First-principles data

With DFT-PBEsol, we obtain for SrScInO4 in No. 36 a ΔEf of -2.70 eV per atom. With DFT-r2SCAN, we obtain for La2PdGa in No. 38 a lowest optical phonon frequency at Γ (imaginary shown as negative) of 48.18 cm⁻¹. Calculations on SiS in No. 36 ((010) biaxial strain, ε∥ = +3%, ε⊥ = 0) with HSE06+D3(BJ) (remark: doubtful) yield a computed Eg (direct) of 0.746 eV. With TM, we obtain for Au2CuSbSe4 in No. 121 (pressurized to 2 GPa) a computed energy band gap of 0.00 eV.